Computed values

At the PBEsol ΔSCF on r2SCAN+rVV10 geometries level, a Sn atom (bonded to O of the surface) of reacted SnCl4 (split into Cl3Sn (on O and Ru) and Cl (on Ru)) on Ru(0001) with a quarter monolayer of atomic oxygen adsorbed at hcp hollows in a (2×2) arrangement (coverage = 0.99/nm2) (remark: its lab check passed, but had no case like this; its calibration, in a metal, may not carry over; other products may be lower) shows a binding energy of the Sn 3d5/2 photoemission line (zero at the Fermi level, calibrated using one measured line) of 486.42 eV.
At the PBEsol ΔSCF on r2SCAN+rVV10 geometries level, a C atom (in C10H18HfNO; bonded to H, 2 C and Hf; one of 5 alike) of the adsorbed product of the step O-Hf(C5H5)(NMe2)2* + iPrOH → O-Hf(C5H5)(NMe2)(OiPr)* + HNMe2 (earlier: HfCp(NMe2)3 binds at O-H and loses NMe2 as HNMe2) on α-cristobalite SiO₂(101) with 4.9 Q³ silanols/nm² (coverage = 0.61/nm2) (remark: not checked against measurements; the product may have lower forms) shows a C 1s CLS (zero at C attached to H, 2 C and Hf in gas-phase Hf(C5H5)(NMe2)3) of 0.29 eV.
At the optB86b-vdW level, a stack of α-In2Se3 (fourfold side down), α-In2Se3 (fourfold side up) and α-In2Se3 (fourfold side down) (bottom to top) in AbBcA BaCcB CaAbC stacking (stacking listed bottom to top, anions in uppercase) (remark: not checked against measurements) shows a vacuum-aligned VBM (upper-side vacuum) of -6.383 eV and a conduction band edge with respect to the vacuum level above the slab of -5.998 eV.
According to LAK on r2SCAN geometries, an O atom (bonded to 2 In, 1 Ga and 1 Zn; to 2 In and 1 Ga without the defect; 3.99 Å from the defect) at interstitial H (charge +1; as a hydroxyl; nearest metals Zn at 2.4 Å, In at 2.5 Å, In at 2.7 Å, In at 2.7 Å and Zn at 3.6 Å) in low-density a-InGaZnO₄ model with ρ = 5.24 g·cm⁻³ (remark: such values missed their lab check; a learned potential made the glass) has a ¹⁷O QCC (C_Q) of -3.04 MHz.
According to DFT-PBEsol, a single Ta adatom on bare wurtzite ZnO(10-10) (any adsorbate–surface reaction included) (remark: the same calculation in r2SCAN+rVV10 missed its lab check; it reacts with the surface, and a lower structure may well be missing) has an energy released on adsorbing a free atom from vacuum (positive if exothermic) of 8.54 eV.
According to DFT-r2SCAN, a Ga atom (bonded to 5 O; to 4 O without the defect; 3.85 Å from the defect) at interstitial H (charge -1; as a hydroxyl; nearest metals Ga at 2.2 Å, Ga at 2.7 Å, Ga at 3.0 Å, Ga at 3.2 Å and Ga at 3.3 Å) in a-Ga₂O₃ (remark: such values missed their lab check; a learned potential made the glass; metals trap two of the electrons, and in HSE06 such forms are almost never as stable as charge +1; includes a lasting rearrangement of the glass) has a C_Q (e²qQ/h) of ⁷¹Ga of 26.2 MHz and a quadrupolar asymmetry parameter η_Q of 0.28.
According to r2SCAN (VASP), Ti solute atom at an Ga lattice site, coherent TB on (111), in cubic GaP (gallium phosphide) (F4̄3m, No. 216) (rotation twin, charge state +1, relative to the same bulk site on the lower-energy side of the polar boundary) (remark: not checked against measurements; uncertain by about 0.005 eV from the potential step across the fault) has a segregation energy E_seg (negative if favourable) in locally hexagonal stacking, 1.2 Å from the fault centre on the anion-face side of -0.048 eV, an E_seg (cubic stacking, 2.0 Å from the fault midplane toward the cation face) of -0.033 eV, an E_site (cubic stacking, 4.3 Å from the fault midplane toward the anion face) of -0.007 eV, an E_seg (cubic stacking, 5.1 Å from the fault midplane toward the cation face) of 0.008 eV and an E_site (cubic stacking, 7.5 Å from the fault midplane toward the anion face) of 0.000 eV.
According to rev-vdW-DF2, an ordered monolayer of the amine C6H7N (R-NH2 → RNH2*, R = phenyl) on pristine (1̄11) facet of monoclinic-phase HfO₂ (remark: this kind of calculation missed its lab check; at one density or more, protons moved, so the layer isn't quite the equation's product) has a grafting density σ with the lower energy per molecule (tested at 2.29 and 4.58) of 2.29 molecules/nm².
According to transition-state theory on r2SCAN+rVV10, the reaction PhSH → SPh* + H* (by S-H scission; PhSH = benzenethiol) on bare Cu(111) (0.88 nm² cell, gas at 10 Pa) (remark: this method missed its lab check on sticking probabilities) has an Arrhenius activation energy E_a with the adsorbed state as initial state, T = 250 °C of 0.18 eV, a log₁₀ of the Arrhenius prefactor for the surface reaction starting from the adsorbed state, in s⁻¹, at 250 °C of 12.9, a decadic logarithm of the rate coefficient in s⁻¹ for reaction out of the adsorbed state at 250 °C of 11.1, a base-10 logarithm of the reverse rate coefficient in s⁻¹ at 250 °C of 2.1 and a log10 of the reactive uptake coefficient at 250 °C of 0.0.
At the r2SCAN-D4//ωB97X-D3(BJ) level, the gas-phase dissociative ionization e⁻ + HfF4(AsH3) → HfF3(AsH3)⁺ + F + 2 e⁻ (remark: not checked against measurements) shows a reaction threshold energy from thermochemistry at 0 K of 13.09 eV.
At the PBEsol + defect scattering theory level, S on Ni's site in NiAl (Pm-3m) (remark: not checked against measurements) shows a dρ_0/dc (c → 0) of 12.6 μΩ cm per at.%.
According to r2SCAN ΔSCF on r2SCAN+rVV10 geometries, an N atom (in C6H18N3O3Zr; bonded to 2 C and Zr) of the adsorbed product of the step O-Zr(NMe2)3* + O3 → O-Zr(NMe2)2(NMeCH2-OOOH)* (earlier: Zr(NMe2)4 binds at O-H and loses NMe2 as HNMe2) on hydroxylated (1̄11) surface of monoclinic ZrO₂ with 4.5 bridging OH groups per nm² (coverage = 0.75/nm2) (remark: its lab check passed, but had no case like this; the product may have lower forms) has a N 1s core-level binding energy (CLBE, from the surface's pre-adsorption vacuum level, aligned to one measured peak) of 402.36 eV.